DFT results

At the rev-vdW-DF2//r²SCAN+rVV10 level, the reaction O-SiH2(NEt2)* + H2O → O-SiH2(OH)* + HNEt2 (co-reactant's ligand exchange; following O-H* + SiH2(NEt2)2 → O-SiH2(NEt2)* + HNEt2; the grafted Si is bonded to one O of the surface) on hydroxylated α-Al2O3(0001), with 15.3 bridging OH per nm² (1.37 nm² cell) (remark: not checked against measurements) shows an energy of adsorption of the unreacted species (exothermic taken as negative) of -0.64 eV, a net energy change from isolated reactants to isolated products of -0.29 eV, a ΔE from infinitely separated reactants to infinitely separated products for the best of the sites tested of -0.35 eV, a reaction energy from isolated reactants to adsorbed products (before desorption) of -0.85 eV and a desorption energy of the gas-phase product of 0.56 eV.
At the rev-vdW-DF2//r²SCAN+rVV10 level, the reaction O-H* + InMe3 → O-InMe2* + CH4 (first ligand exchange) on α-cristobalite SiO$_2$(101) with 2.4 OSiMe3 and 2.4 OH per nm² (computational cell spanning 1.63 nm^2) (remark: not checked against measurements) shows an energy of adsorption of the unreacted species (exothermic taken as negative) of -0.53 eV, a net energy change from isolated reactants to isolated products of -1.06 eV, a ΔE from infinitely separated reactants to infinitely separated products for the best of the sites tested of -1.45 eV, a reaction energy from isolated reactants to adsorbed products (before desorption) of -1.27 eV and a desorption energy of the gas-phase product of 0.21 eV.
At the HSE06-D3(BJ)//r²SCAN+rVV10 level, the ligand transfer F* + Si(CH3)3(NMe2) → NMe2* + SiF(CH3)3, which hands NMe2 to a top Sc atom (originally bonded to 5 F) on 5-fold site on the ScF$_3$(100) surface (in-plane supercell area: 1.62 nm2) (remark: not checked against measurements) shows an adsorption energy of the unreacted molecule (negative = exothermic) of -1.66 eV, a reaction energy from the separated reactants to the adsorbed products, before desorption of -0.45 eV and an E$_{rxn}$ for the most stable form of the surface found, isolated reactants to isolated products of 0.14 eV.
According to r²SCAN+rVV10, the etch step F2(g) → F (on a further Si) + F (on the site's own Si), with the surface's Si-Si (the named bond) parted (the first reaction of F2 near the Si-Si back bond of (*O)(*Si)(*SiF)SiF; O inserted in one of its back bonds) on Si(100)(2×1) with two F atoms per dimer (one on each Si) (lateral cell size: 1.18 nm²) (remark: not checked against measurements) has an adsorption energy of the pre-reaction complex (negative if exothermic) of -0.24 eV and a reaction energy from separated reactants to product of -6.36 eV.
According to RPBE//r²SCAN+rVV10, the ligand transfer Cl* + Htfac → tfac* + HCl (tfac = trifluoroacetylacetonate), which hands tfac to a top Mg atom (originally bonded to 5 Cl) on MgCl$_2$ (10-14) (in-plane supercell area: 1.56 nm2) (remark: not checked against measurements) has an adsorption energy of the unreacted molecule (negative = exothermic) of -0.04 eV, an energy of reaction between the separated reactants and the separated products of 0.43 eV and a reaction energy from the separated reactants to the adsorbed products, before desorption of 0.66 eV.
According to HSE06-D3(BJ)//r²SCAN+rVV10 with a ωB97M-V cluster correction, the etch step (*N)SiF3 + FNO(g) → *N(NO) + SiF4(g) (FNO breaking the last Si-N back bond; once the site has reacted with 2 HF) on β-Si$_3$N$_4$(0001) with NH$_2$ and NH coverages of 6.0 and 6.0 nm⁻² (lateral cell size: 1.50 nm²) (remark: not checked against measurements) has an adsorption energy of the pre-reaction complex (negative if exothermic) of -0.35 eV, a net energy change from isolated reactants to isolated products of -1.16 eV, a reaction energy from separated reactants to adsorbed products of -1.41 eV and a desorption energy of the gas-phase product of 0.25 eV.
At the HSE06-D3(BJ)//r²SCAN+rVV10 level, the etch step Cl2(g) → Cl (on a further Ge) + Cl (on the site's neighbour Ge), with the surface's Ge-Ge and Ge-Ge parted, and Ge-H formed (the first reaction of Cl2 near the Ge-Ge back bond of (*Ge)3GeH) on Ge(111), with one H on each top Ge atom (1.25 nm² cell) (remark: not checked against measurements) shows an adsorption energy of the pre-reaction complex (negative if exothermic) of -0.26 eV and a reaction energy from separated reactants to product of -0.91 eV.
According to r²SCAN+rVV10, the reaction AsH3(g) → AsH2* + H* (dissociative adsorption; AsH2 goes to the In atom and H to the P atom) at two top atoms that face each other across a trough (bare In and bare P) on clean InP(110) slab (computational cell spanning 1.47 nm^2) (remark: not checked against measurements) has an energy of adsorption of the unreacted species (exothermic taken as negative) of -0.64 eV and a reaction energy relative to the separated reactants of -0.75 eV.
At the ωB97M-V//r²SCAN+rVV10 level, the reaction CH3(g) + H* → CH4(g) (abstraction by a radical) at a surface N adatom on H-terminated AlN(0001)-(2×2) with N adatoms (1.00 nm² simulation cell) (remark: not checked against measurements; an electron probably moves on adsorption; the surface has already gained unpaired spins) shows a precursor-state adsorption energy before reaction (negative = bound) of -0.69 eV.
According to rev-vdW-DF2//r²SCAN+rVV10, the etch step *GaF + HCl(g) → *GaF-Cl + H (on 1 N), where Cl is shared with Ga (HCl splitting its H-Cl bond) on GaN(0001), with three F for every four top Ga atoms (at a site where one Ga atom starts bonded to F at 1.77, N at 1.95, N at 1.97, N at 1.97 Å, 1.05 nm² cell) (remark: not checked against measurements; the polar slab has an unscreened field) has an adsorption energy of the unreacted molecule (negative = exothermic) of -0.16 eV.
According to RPBE//r²SCAN+rVV10, the reaction H(g) + NH2* → NH* + H2(g) (abstraction by a radical) at a surface C atom on otherwise hydrogen-terminated diamond(110) (H adsorbed on a neighbouring C atom, 1.07 nm² slab cell) (remark: not checked against measurements) has a precursor-state adsorption energy before reaction (negative = bound) of -0.02 eV, an E(separated products) − E(separated reactants) of -0.63 eV, a reaction energy from separated reactants to adsorbed products, before desorption of -0.60 eV and a desorption energy of the gaseous product of -0.02 eV.
At the HSE06-D3(BJ)//r²SCAN+rVV10 level, the ligand transfer F* + AlCl(CH3)2 → CH3* + AlFCl(CH3), which hands CH3 to a top Zr atom (originally bonded to 6 F; already with 1 CH3 in place of as many F) on β-ZrF4(100) (1.54 nm² cell) (remark: not checked against measurements) shows an adsorption energy of the unreacted molecule (negative = exothermic) of -1.69 eV, a reaction energy from the separated reactants to the adsorbed products, before desorption of -0.62 eV and an E$_{rxn}$ for the most stable form of the surface found, isolated reactants to isolated products of 0.60 eV.
At the RPBE//r²SCAN+rVV10 level, the reaction ZrCl4 → ZrCl3* + Cl* (dissociative adsorption) on bare wurtzite ZnO(10-10) (computational cell spanning 1.34 nm^2) (remark: not checked against measurements) shows an energy of adsorption of the unreacted species (exothermic taken as negative) of -2.00 eV and a reaction energy relative to the separated reactants of -1.85 eV.
According to RPBE//r²SCAN+rVV10, the ligand transfer F* + SiCl2(CH3)2 → Cl* + SiFCl(CH3)2, which hands Cl to the added Ga atom (originally bonded to 6 F) on GaF$_3$(01-12) with one added GaF$_3$ unit (in-plane supercell area: 2.01 nm2) (remark: not checked against measurements) has an adsorption energy of the unreacted molecule (negative = exothermic) of 0.30 eV, a reaction energy from the separated reactants to the adsorbed products, before desorption of 0.80 eV and an E$_{rxn}$ for the most stable form of the surface found, isolated reactants to isolated products of -0.74 eV.
At the HSE06-D3(BJ)//r²SCAN+rVV10 level, the reaction PH2C(CH3)3(g) → PHC(CH3)3* + H* (dissociative adsorption; PHC(CH3)3 goes to the Ga atom and H to the As atom) at two bonded surface atoms (bare Ga and bare As) on clean GaAs(110) (1.35 nm² cell) (remark: not checked against measurements) shows a precursor-state adsorption energy before reaction (negative = bound) of -1.42 eV and a reaction energy relative to the separated reactants of -0.83 eV.